First-principles data

a-Zr-La-Hf-O (cation ratio Zr:La:Hf = 54:31:15) by r2SCAN+rVV10 (remark: a learned potential made the glass) → clamped-ion relative permittivity 4.42, static dielectric constant (electronic + ionic) 23.8
a-Zr-Ta-Y-O (cation ratio Zr:Ta:Y = 53:35:12) by r2SCAN+rVV10 (remark: a learned potential made the glass) → clamped-ion relative permittivity 4.43, static dielectric constant (electronic + ionic) 20.2
a-Al-La-Y-Ti-O (cation ratio Al:La:Y:Ti = 50:30:13:7) by r2SCAN+rVV10 (remark: a learned potential made the glass) → Born effective charge averaged over Al atoms 2.69 e, Born effective charge averaged over La atoms 4.04 e, Born effective charge averaged over O atoms -2.16 e, Born effective charge averaged over Ti atoms 4.11 e, Born effective charge averaged over Y atoms 3.67 e
a-S-As-In (23 at.% As and 7 at.% In, balance S) by r2SCAN+rVV10 (remark: a learned potential made the glass; this method failed its lab check; its conductivities tend to be low) → AF thermal conductivity at 100 K 0.151 W m-1 K-1, AF thermal conductivity at 150 K 0.165 W m-1 K-1, AF thermal conductivity at 200 K 0.172 W m-1 K-1, AF thermal conductivity at 250 K 0.175 W m-1 K-1, AF thermal conductivity at 400 K 0.180 W m-1 K-1, AF thermal conductivity at 500 K 0.181 W m-1 K-1